| compound | space group | method | result |
|---|---|---|---|
| AlNaK2P2 | #72 | DFT (PBE) | magnetic moment per atom 0.00 μ_B/atom |
| strontium magnesium fluoride | #36 | HSE06 hybrid DFT | calculated electronic band gap 9.21 eV |